PBEsol predicts that tetragonal CaMg₃Rh₄N₄ (I4/mmm) has a bulk modulus B_0 of 142 GPa. PBEsol gives Mg2Ge2AsP3 (C2) a bulk modulus B_0 of 65 GPa. HSE06+BSE predicts that monoclinic ordered Si₀.₅Sn₀.₅O₂ (P2₁/c) has a refractive index at λ = 589 nm from the Bethe–Salpeter equation of 1.949. PBEsol predicts that orthorhombic BaCaV₂Ni₂Sb₄ (C222) has a magnetization M of 0.24 μB per atom.